Computed values

According to DFT (PBE), VCrSe2 (C2/m) ([010] axis strained uniaxially by +1.2%) has a longest Cr–X distance (X = first-shell neighbor) of 2.989 Å and an average lateral strain of -0.359 %.
According to r2SCAN meta-GGA, TaWCr2P4 (Amm2) (at a pressure of 3 GPa) has a longest Cr–X distance (X = first-shell neighbor) of 2.374 Å and a relative volume variation of -1.381 %.
According to r2SCAN meta-GGA, LiCr3O8 (Pnnm) (remark: not the ground state) has a longest Cr–X distance (X = first-shell neighbor) of 1.968 Å.
At the DFT (PBE) level, CsCrP2Se7 (C2) ([100] axis strained uniaxially by +0.5%) shows a longest Cr–X distance (X = first-shell neighbor) of 2.561 Å and an average lateral strain of -0.157 %.
According to DFT (PBEsol), KCr3O8 (C2/m) ([001] axis strained uniaxially by +2%) has a longest Cr–X distance (X = first-shell neighbor) of 1.922 Å and an average lateral strain of -0.247 %.
At the DFT (PBE) level, PdCrO2 (C2/m) (-3% uniaxial strain along [010]) shows a longest Cr–X distance (X = first-shell neighbor) of 1.985 Å and an average lateral strain of 0.731 %.
At the DFT (PBEsol) level, orthorhombic CrB shows a longest Cr–X distance (X = first-shell neighbor) of 2.248 Å.
According to PBE+D3(BJ), CrI2 (P21) (-1% uniaxial strain along [100]) has a longest Cr–X distance (X = first-shell neighbor) of 2.735 Å and an average lateral strain of 0.286 %.